Computed values

When ZrP2O6F2 (space group P-3m1, no. 164) is calculated with r2SCAN+D3(BJ), the elastic stiffness constant C33 is 17.72 GPa, the elastic stiffness constant C44 is 25.44 GPa and the Hill-averaged Poisson ratio is 0.201.
We ran HSE06 on CoWAs2 (space group P63/mmc, no. 194) and found that its elastic stiffness constant C33 is 334.0 GPa, its elastic stiffness constant C44 is 163.5 GPa, its Hill-averaged Poisson ratio is 0.260, its longitudinal sound velocity vl (polycrystalline) is 5.628 km/s, its transverse elastic wave velocity in the polycrystal is 3.206 km/s and its θD^el is 434.2 K.
We ran PBEsol on Hg2SiTe4 (space group I-42m, no. 121) and found that its elastic stiffness constant C33 is 33.17 GPa, its elastic stiffness constant C44 is 19.62 GPa, its Hill-averaged Poisson ratio is 0.289, its longitudinal sound velocity vl (polycrystalline) is 2.517 km/s, its transverse elastic wave velocity in the polycrystal is 1.371 km/s and its θD^el is 141.8 K.
When VCoGe (space group P4/nmm, no. 129) is calculated with PBEsol, the elastic stiffness constant C33 is 295.3 GPa, the elastic stiffness constant C44 is 36.55 GPa, the Hill-averaged Poisson ratio is 0.342, the longitudinal sound velocity vl (polycrystalline) is 5.891 km/s, the transverse elastic wave velocity in the polycrystal is 2.886 km/s and the θD^el is 399.2 K.
When GeSi5C6 (space group P-4m2) is calculated with GFN1-xTB (tight binding), the elastic stiffness constant C33 is 321.0 GPa, the elastic stiffness constant C44 is 169.0 GPa, the Hill-averaged Poisson ratio is 0.227, the empirical-model Hv is 20.01 GPa, the longitudinal sound velocity vl (polycrystalline) is 10.42 km/s and the transverse elastic wave velocity in the polycrystal is 6.195 km/s.
We ran HSE03+SOC on NbAgSi2 (space group P4/nmm, no. 129) and found that its elastic stiffness constant C33 is 228.9 GPa, its elastic stiffness constant C44 is 81.79 GPa, its Hill-averaged Poisson ratio is 0.292, its longitudinal sound velocity vl (polycrystalline) is 6.099 km/s, its transverse elastic wave velocity in the polycrystal is 3.308 km/s and its θD^el is 440.8 K.
We ran HSE06 on ZrTiPd2Si2 (space group P-4m2) and found that its elastic stiffness constant C33 is 214.4 GPa, its elastic stiffness constant C44 is 84.16 GPa, its Hill-averaged Poisson ratio is 0.318, its longitudinal sound velocity vl (polycrystalline) is 6.146 km/s, its transverse elastic wave velocity in the polycrystal is 3.173 km/s and its θD^el is 407.5 K.
We ran r2SCAN on YCo2Al2 (space group I4/mmm, no. 139) and found that its elastic stiffness constant C33 is 184.8 GPa, its elastic stiffness constant C44 is 40.71 GPa, its Hill-averaged Poisson ratio is 0.358, its longitudinal sound velocity vl (polycrystalline) is 5.713 km/s, its transverse elastic wave velocity in the polycrystal is 2.684 km/s and its θD^el is 358.3 K.